crystal & symmetry & case & theory & remark & result \\
\hline
ordered KMgAs₀.₅P₀.₅ & P4mm & K vacancy, on the 1a site, fractional coordinates 0, 0, 0 & DD-RSH-CAM & - & transition level above valence band (0/-1) 0.15 eV; transition level below conduction band (0/-1) 2.54 eV \\
AgGeSbO₅ & C2/c & substitutional N impurity at the O site, site (0.11, 0.2, 0.62), multiplicity 8, Wyckoff letter f & r²SCAN with HSE06 band edges & further charges may be stable & unpaired electrons (charge 0) 1; unpaired electrons (charge -1) 0.00 \\